Simulation summary

| Compound | Symmetry | System | Method | Remark | Result |
|---|---|---|---|---|---|
| MgHg₄STe₄ | I-4m2 | (001)-plane biaxial strain: +0.75% | r2SCAN | without LO-TO splitting | highest-frequency Γ mode without LO–TO splitting 266 cm-1 |
| Pd-Sn compound PdSn | P6₃/mmc | at the lattice parameters of AuSn | SG4 | - | electronic DOS in a window of about ±0.2 eV centered on the Fermi energy 0.511 states/eV per atom; Fermi velocity averaged over the Fermi surface 8.064 10⁵ m/s |